First-principles data

With DFT (PBEsol), we obtain for the Sb_n cluster (n = 3) adsorbed on a 1T-phase PtSe2 monolayer (lowest-lying isomer found, unreacted with the support) (remark: the same calculation in r2SCAN+rVV10 missed its lab check) an energy released per atom on forming the adsorbed cluster from free gas-phase atoms (positive if exothermic) of 2.37 eV.
Calculations on a 3-atom Nb cluster on bare AlN(10-10) (lowest form found, unreacted with the surface) with DFT (PBEsol) (remark: the same calculation in r2SCAN+rVV10 missed its lab check; the program warned about an electronic state; the flat form isn't level) yield an energy released per atom on forming the adsorbed cluster from free gas-phase atoms (positive if exothermic) of 5.76 eV.
Calculations on Sn_5 cluster on monolayer WS2 (lowest-lying isomer found, unreacted with the support) with rev-vdW-DF2 (remark: the same calculation in r2SCAN+rVV10 missed its lab check; the program warned about an electronic state) yield an energy released per atom on forming the adsorbed cluster from free gas-phase atoms (positive if exothermic) of 2.63 eV.
Calculations on Sn_2 on clean GaAs(110) (lowest-lying isomer found, unreacted with the support) with DFT (PBEsol) (remark: the same calculation in r2SCAN+rVV10 missed its lab check; the program warned about an electronic state) yield an energy released per atom on forming the adsorbed cluster from free gas-phase atoms (positive if exothermic) of 3.05 eV.
With DFT (PBEsol), we obtain for the Mn_n cluster (n = 6) on a clean wurtzite ZnO(10-10) slab (lowest-lying isomer found, unreacted with the support) (remark: the same calculation in r2SCAN+rVV10 missed its lab check; a larger cell may hold a lower, longer shape) an energy released per atom on forming the adsorbed cluster from free gas-phase atoms (positive if exothermic) of 2.86 eV.
With rev-vdW-DF2, we obtain for Bi6 on S-deficient monolayer MoS2 (freestanding, one S vacancy per 16 top S sites) (lowest-lying isomer found, unreacted with the support) (remark: the same calculation in r2SCAN+rVV10 missed its lab check) an energy released per atom on forming the adsorbed cluster from free gas-phase atoms (positive if exothermic) of 2.62 eV.
With rev-vdW-DF2, we obtain for a 6-atom niobium nucleus on the clean α-Al2O3(0001) surface (lowest-lying isomer found, unreacted with the support) (remark: the same calculation in r2SCAN+rVV10 missed its lab check; the program warned about an electronic state) an energy released per atom on forming the adsorbed cluster from free gas-phase atoms (positive if exothermic) of 5.49 eV.
Calculations on a 5-atom Co cluster on bare monoclinic WO3(001) (lowest form found, unreacted with the surface) with r²SCAN+rVV10 (remark: this method missed its lab check) yield an energy released per atom on forming the adsorbed cluster from free gas-phase atoms (positive if exothermic) of 3.62 eV and a ΔE of fission into supported clusters of size 3 and 2 of -0.45 eV.